Computed values

With PBEsol, we obtain for an Au atom occupying a Co lattice site (site 2 of 4) in intermetallic FeCo7 (space group P4/mmm, tetragonal) (14.3% Au) a unit-cell edge length a of 3.582 Å, a lattice parameter c of 7.060 Å, an average nearest-neighbor distance at the 12-coordinate dopant site of 2.565 Å and a change in average atomic volume of 7.828 %.
With LDA, we obtain for a sheet of SnSSe (space group Cm) (1 layer) an orientationally averaged effective hole mass (harmonic average) of 0.407 m_0.
Calculations on a (0 1 0)-oriented surface of SnSi3CGe3 (space group Cm, monoclinic) (7.6 Å film) with PET-OMat-S (machine-learned potential) yield an E_surf of 0.7 J m-2.
Calculations on a (1 1 0)-oriented surface of intermetallic SrHfZn2 (space group P4/mmm, tetragonal) (4.9 Å film) with PBE yield an electron work function of 3.1 eV.
With optB88-vdW, we obtain for a neutral S antisite on the Se site in NbMoS2Se2 (space group P-6m2, hexagonal) (24-atom cell, from the pure elements) (remark: doubtful: it includes the strain energy of another functional's geometry) a formation energy of -0.7 eV.
Calculations on the (001) surface of Ir3Pt (space group Pmmn) (10.9 Å film) with PBEsol yield a DOS within ~0.2 eV of EF of 1.201 states/eV per atom.
Calculations on Hg2ZnSTe2 (space group Imm2, orthorhombic) with PBEsol yield a volume of 29 Å³ per atom.
Calculations on a neutral Al antisite on the In site in cadmium indium aluminum oxide CdInAlO4 (space group R3m, rhombohedral) (28-atom cell) with PBEsol yield an average outward breathing displacement of the defect's nearest neighbours of -0.181 Å and a largest atomic shift in the host crystal of 0.195 Å.
With MACE-MPA-0 (machine-learned potential), we obtain for trigonal Ti2C (space group R-3m, rhombohedral) a volume of 13 Å³ per atom.
Calculations on a (1 0 0)-oriented surface of sodium manganese phosphide NaMnP (space group P4/nmm, tetragonal) (9.3 Å film) with PBE yield a DOS within ~0.2 eV of EF of 0.516 states/eV per atom, a spin polarisation near the Fermi level of -38.48 % and a largest local magnetic moment (spin contribution) of 2.550 μ_B.
Calculations on a (0001)-oriented surface of alpha-quartz SiO2 (space group P3221, trigonal) (9.1 Å film) with PBE+D4 yield an electron affinity (EA) of 4.6 eV. In experiments on SiO2 (phase not stated), the electron affinity is 0.9 eV.
With PBEsol, we obtain for a (11-20)-oriented surface of intermetallic BaTl2 (space group P63/mmc, hexagonal) (5.2 Å film) an E_surf of 0.7 J m-2.
With r²SCAN, we obtain for the (11-20) surface of Ge3C (space group P3m1) (7.1 Å film) an electron affinity (EA) of 4.4 eV.
Calculations on a (0 0 1)-oriented surface of bcc Fe (5.7 Å film) with PBE yield a magnetization M of 2.7 Bohr magnetons per atom.
Calculations on β-Y2Si2O7 (space group C2/m, monoclinic) with HSE06 yield a calculated band-gap energy of 6.7 eV.
Calculations on the (10-10) surface of MgAl (space group R-3m) (8.8 Å film) with PBE yield a mean nearest-neighbor separation of 2.875 Å, a distance between the top and bottom atomic planes of the slab of 7.867 Å and a shortest interatomic distance of 2.824 Å.
Calculations on a 2D form of tantalum molybdenum selenide TaMoSe4 (space group Cm, monoclinic) (1 layer) with r²SCAN yield a DOS within ~0.2 eV of EF of 0.515 states/eV per atom.
With PBE, we obtain for BAl2InSb2As2 (space group Amm2) (remark: doubtful: it includes the strain energy of another functional's geometry) a ΔE_mix vs. Amm2 BAl3Sb2As2 and Amm2 BIn3Sb2As2 of 19.30 meV atom⁻¹.
With PBEsol, we obtain for a P atom occupying a Te lattice site in PtSeTe (space group P3m1, trigonal) (1 in 9) a substitution energy E_sub of 0.3 eV.
With PBEsol, we obtain for the (11-20) surface of FeCo2 (space group P-6m2) (4.9 Å film) a DOS within ~0.2 eV of EF of 1.043 states/eV per atom, a spin polarisation near the Fermi level of -70.02 % and a largest local magnetic moment (spin contribution) of 2.842 μ_B.
With PBE, we obtain for a (11-20)-oriented surface of In2CS (space group R3m, rhombohedral) (11.5 Å film) a valence band maximum below the vacuum level of 4.8 eV.
With PBE, we obtain for In3P2As (space group P3m1, trigonal) a volume of 27 Å³ per atom.
Calculations on Ti4Al2CN (space group P-3m1) with PBE yield a unit-cell edge length a of 3.034 Å and a lattice parameter c of 13.65 Å.
Calculations on Al4BP5 (space group Cm) with SevenNet-0 (machine-learned potential) yield a volume of 19 Å³ per atom.
With HSE06, we obtain for a 2D form of indium iodide InI an electron affinity (EA) of 2.5 eV.
Calculations on a (1 1 0)-oriented surface of ordered InP0.5As0.5 (space group I-42d, tetragonal) (6.4 Å film) with optB88-vdW yield a valence band maximum below the vacuum level of 5.1 eV.
With r²SCAN, we obtain for a neutral Sn antisite on the Ge site (site 1 of 3) in ordered Sn0.5Ge0.5 (space group P3m1, trigonal) (24-atom cell) a DOS within ~0.4 eV of EF of 0.119 states/eV per atom.
With PET-OMAD-S+D3(BJ) (machine-learned potential), we obtain for a 2D form of Sb2SeTe2 (space group R3m, rhombohedral) (1 layer) a formation energy of 0.0 eV atom⁻¹.
Calculations on a neutral N vacancy (next to 4 Ta and 2 W) in TaWN2 (space group Pmm2) (32-atom cell, from the pure elements) with r2SCAN+rVV10 (remark: doubtful: it includes the strain energy of another functional's geometry) yield a formation energy of 2.6 eV.
With PBE, we obtain for a Ga atom occupying a Si lattice site in ordered CoSi0.25Ge0.75 (space group R3, rhombohedral) (1 in 4) a substitution energy E_sub of 0.4 eV.
With AM05, we obtain for the molybdenum gallium sulfide Mo4GaS8 (space group F-43m, cubic) (remark: doubtful: it includes the strain energy of another functional's geometry) a formation energy of -0.9 eV atom⁻¹.
With r²SCAN, we obtain for Al2GaPAs2 (space group P1) (remark: doubtful: it includes the strain energy of another functional's geometry) a formation energy of -0.6 eV atom⁻¹.